Calculated properties

rev-vdW-DF2 gives a single Al adatom on a WSe2 monolayer (remark: the same calculation in r2SCAN+rVV10 missed its lab check on barriers; the program warned about an electronic state) an Ed (hopping, easiest direction) of 0.172 eV.
r2SCAN+rVV10 predicts that hexafluorobutadiene adsorbed on hydroxylated β-Ga2O3(010), with 5.8 terminal OH and 5.8 bridging OH per nm² (coverage 0.73 per nm², intact) (remark: not checked against measurements) has a binding energy to the surface (negative if bound) of -0.68 eV.
r2SCAN+rVV10 predicts that the band of the rock of CH3 bonded to Si (mixed with the wag of SiH2 bonded to C and Ge; 2 modes per cell) at the reacting site after the step SiH3CH3(g) → SiH2CH3* + H* (at the two atoms of one dimer (bare Ge and bare Ge)) on clean Ge(001)-(2×1) surface (2.6 nm² supercell) (remark: the product may have lower forms) has a weight of the assigned motion in the band of 63 %.
r2SCAN gives an ordered alloy with S on 1 of 16 W sites in W (Im-3m) (neutral W15S cell of symmetry P4mm, in tension along [100], other stresses relaxed) (remark: the cell distorts with no load, and only one orientation of that was followed) an ε_trans along [010] at ε_axial = +11.2% of -3.0 %, an ε_trans along [010] at ε_axial = +12.5% of -3.4 %, an ε_trans along [010] at ε_axial = +15% of -4.2 %, an ε_trans along [010] at ε_axial = +17.5% of -4.9 % and an ε_trans along [010] at ε_axial = +20% of -5.7 %.
HSE06 predicts that N_O-Sc_Hf in HfO2 (Pca2_1) (charge +1, spin 1/2, on the O site with 3 Hf at a mean 2.10 Å, about C1 symmetry, nucleus: O with 3 Hf at 2.04 to 2.13 Å, 2.56 Å from the atom with the most spin) (remark: the electron may be partly the host's own) has an isotropic ¹⁷O hyperfine constant A_iso of -9.62 MHz, an anisotropic ¹⁷O hyperfine coupling constant b (A∥ = a + 2b) of -5.15 MHz, a ¹⁷O CQ of 1.84 MHz, a η of 0.13, a net unpaired spin inside the atomic Voronoi polyhedron of 0.030 electrons and a s contribution to the site's PAW-sphere spin magnetisation of 0.001 electrons.
HSE06 gives V_O + 2 H near the a-Al2O3/a-InGa3Zn2O8 interface (in the amorphous Al2O3, 0.7 Å away from interface 1) (remark: one site in one model; includes a wider rearrangement of the stack; an unsure charge correction; a lower structure may be missing; the passivant doesn't stay bonded at the defect; a nearby site is lower; a lower state of another sort isn't counted; not checked against measurements) a BE (positive if bound) vs. 2 separate interstitial H 4.1 Å into a-Al2O3, EF set at the a-InGa3Zn2O8 VBM of 0.11 eV, an E_bind (>0 if bound) with respect to 2 separate H_i at 4.1 Å inside a-Al2O3, EF at the a-InGa3Zn2O8 mid-gap of 0.11 eV and an EB (bound if positive) relative to 2 separate interstitial H atoms at 4.1 Å in a-Al2O3, for EF = E_CBM(a-InGa3Zn2O8) of 0.11 eV.
LAK on r2SCAN geometries gives a Ga atom (bonded to 4 O at 1.81 to 1.86 Å) in amorphous indium-gallium oxide (1:2 In:Ga) (pristine, quenched model 8) (remark: such values missed their lab check; a learned potential made the glass) a ⁷¹Ga C_Q of 13.9 MHz.
PBEsol gives the band of the W-F stretch of F bonded to Mo and W (2 modes per cell) at the reacting site after the step WF6 → WF5* + F* on bare Mo(110) (1.1 nm² cell) (remark: the product may have lower forms) a mean length of the bonds involved in the stretch of 1.981 angstrom.
LAK predicts that interstitial H in a stack of amorphous SiO2 between TaN(001) electrodes with 4.0 more O per nm² (3.2 Å inside the electrode from interface 1, 8.0×10¹³ per cm²) (remark: one site in one model; not checked against measurements) has a formation energy with EF at the electrode Fermi level, relative to H2 molecules of 1.23 eV.
r2SCAN on HSE06 geometries gives Ag_i in beta-Si3N4 (P6_3/m) (charge 0, spin 1/2, about C3h symmetry, nucleus: Ag with 9 N at 2.53 to 2.86 Å and 3 Si at 2.71 Å, part of the defect and with the most spin) (remark: transition-metal guests' couplings missed their lab check; the orbital term is left out, and may be large) a ¹⁰⁷Ag dipolar hyperfine coupling T (A∥ = a_iso + 2T) of -1.84 MHz.
r2SCAN+rVV10//rev-vdW-DF2 gives the surface reaction HCHO* → CH2* + O* over Ru(0001) at a chd coverage of 1.9 per nm² (1.59 nm² cell, chd: 1,3-cyclohexadiene) (remark: not checked against measurements) a reaction energy with each species adsorbed separately of -1.29 eV.
PBEsol gives the Co3 cluster on a (101)-oriented α-cristobalite SiO2 substrate with NH2 at an areal density of 4.9 nm⁻² (unreacted on the surface) (remark: the same calculation in r2SCAN+rVV10 missed its lab check; may include a change of the surface itself; the surface is metastable, as it has a lower form; the flat form isn't level) an energy change on going from the flat-lying to the heaped or upright form of -0.14 eV.